Simulation summary

crystal; method; remark; result
amorphous silicon-nitrogen-hydrogen (45 at.% Si, 7 at.% N and 48 at.% H, mass density 2.091 g cm⁻³); r2SCAN+rVV10; a learned potential made the glass; "Young's modulus of elasticity 74.0 GPa; average distance between bonded atoms 2.171 Å; formation energy relative to the pure elements 0.0318 eV per atom; pressure P 7.5 GPa"
a-Si-B-C (30 at.% B and 8 at.% C, balance Si, mass density 2.505 g cm⁻³); r2SCAN+rVV10; a learned potential made the glass; "Young's modulus of elasticity 158 GPa; average distance between bonded atoms 2.104 Å; formation energy relative to the pure elements 0.343 eV per atom; pressure P -0.98 GPa"
a-C0.56Si0.38O0.06 (mass density 2.287 g cm⁻³); r2SCAN+rVV10; a learned potential made the glass; "Young's modulus of elasticity 178 GPa; average distance between bonded atoms 1.813 Å; formation energy relative to the pure elements 0.189 eV per atom; pressure P -4.7 GPa"
amorphous silicon-carbon-nitrogen-hydrogen (20 at.% Si, 64 at.% C, 11 at.% N and 5 at.% H, mass density 2.328 g cm⁻³); r2SCAN+rVV10; a learned potential made the glass; "Young's modulus of elasticity 197 GPa; average number of nearest neighbors per atom 3.28; average distance between bonded atoms 1.640 Å; formation energy relative to the pure elements 0.224 eV per atom; pressure P -1.8 GPa"
amorphous Si56B44 at 2.195 g/cm³; r2SCAN+rVV10; a learned potential made the glass; "Young's modulus of elasticity 134 GPa; average number of nearest neighbors per atom 4.63; average distance between bonded atoms 2.080 Å; formation energy relative to the pure elements 0.326 eV per atom; pressure P -4.0 GPa"
a-C-Si (36 at.% Si, balance C, mass density 2.861 g cm⁻³); r2SCAN+rVV10; a learned potential made the glass; "Young's modulus of elasticity 300 GPa; average distance between bonded atoms 1.808 Å; formation energy relative to the pure elements 0.404 eV per atom; pressure P 0.61 GPa"
a-Si-C (38 at.% C, balance Si, mass density 2.631 g cm⁻³); r2SCAN+rVV10; a learned potential made the glass; "Young's modulus of elasticity 214 GPa; average distance between bonded atoms 2.032 Å; formation energy relative to the pure elements 0.225 eV per atom; pressure P -5.8 GPa"
amorphous silicon-boron-nitrogen-hydrogen (50 at.% Si, 8 at.% B, 12 at.% N and 30 at.% H, mass density 2.081 g cm⁻³); r2SCAN+rVV10; a learned potential made the glass; "Young's modulus of elasticity 85.8 GPa; average number of nearest neighbors per atom 3.85; average distance between bonded atoms 2.120 Å; formation energy relative to the pure elements -0.0573 eV per atom; pressure P 1.4 GPa"
a-N-Si (45 at.% Si, balance N, mass density 3.076 g cm⁻³); r2SCAN+rVV10; a learned potential made the glass; "Young's modulus of elasticity 275 GPa; average number of nearest neighbors per atom 3.58; average distance between bonded atoms 1.794 Å; formation energy relative to the pure elements -1.01 eV per atom; pressure P -2.3 GPa"
a-C-Si (42 at.% Si, balance C, mass density 2.795 g cm⁻³); r2SCAN+rVV10; a learned potential made the glass; "Young's modulus of elasticity 300 GPa; average distance between bonded atoms 1.870 Å; formation energy relative to the pure elements 0.292 eV per atom; pressure P -7.4 GPa"
amorphous silicon-boron-carbon-hydrogen (30 at.% Si, 6 at.% B, 50 at.% C and 14 at.% H, mass density 2.695 g cm⁻³); r2SCAN+rVV10; a learned potential made the glass; "Young's modulus of elasticity 284 GPa; average distance between bonded atoms 1.816 Å; formation energy relative to the pure elements 0.196 eV per atom; pressure P 0.13 GPa"
amorphous silicon-carbon-nitrogen-hydrogen (53 at.% Si, 5 at.% C, 7 at.% N and 35 at.% H, mass density 2.178 g cm⁻³); r2SCAN+rVV10; a learned potential made the glass; "Young's modulus of elasticity 90.5 GPa; average number of nearest neighbors per atom 3.90; average distance between bonded atoms 2.210 Å; formation energy relative to the pure elements 0.0110 eV per atom; pressure P 4.1 GPa"